Computed values

- bare α-MoO3(010): r2SCAN+rVV10 (remark: a thin slab's edges, which may be those of its other face) valence band edge position vs. vacuum -8.90 eV, E_CBM (vs. vacuum) -6.58 eV
- free-standing monolayer WS2 (2H) under 2% biaxial tension: HSE06 hybrid DFT (remark: such values missed their lab check) valence band edge position relative to vacuum -6.02 eV
- Ge(100)-(2×1), with one H on each dimer atom: HSE06//r2SCAN+rVV10 (remark: a thin slab's edges, which may be those of its other face) valence band edge position vs. vacuum -5.08 eV, E_CBM (vs. vacuum) -3.38 eV
- α-cristobalite SiO2(101) with 2.4 OSiMe3 and 2.4 OH per nm²: r2SCAN+rVV10 (remark: one of several forms of this termination; a thin slab's edges, which may be those of its other face) valence band edge position vs. vacuum -6.86 eV
- bare Si(100), with buckled dimers (p(2×2)): HSE06//r2SCAN+rVV10 (remark: a thin slab's edges, which may be those of its other face) valence band edge position vs. vacuum -5.48 eV, E_CBM (vs. vacuum) -4.79 eV
- fluorinated rutile SnO2(110), with 4.7 terminal F and 4.7 bridging F per nm²: HSE06//r2SCAN+rVV10 (remark: a thin slab's edges, which may be those of its other face) valence band edge position vs. vacuum -10.93 eV, E_CBM (vs. vacuum) -7.64 eV
- β-Si3N4(0001) with 6.0 OH and 6.0 NH per nm²: HSE06//r2SCAN+rVV10 (remark: the surface is metastable, as it has a lower form; a thin slab's edges, which may be those of its other face) valence band edge position vs. vacuum -7.24 eV
- free-standing monolayer 1T-HfSe2: HSE06 hybrid DFT (remark: such values missed their lab check) valence band edge position relative to vacuum -6.14 eV